[PET-OMAD-S (machine-learned potential)] La5Ga3 (P63/mcm) (remark: without LO-TO splitting): maximum zone-center phonon frequency (no LO-TO splitting) = 137 cm-1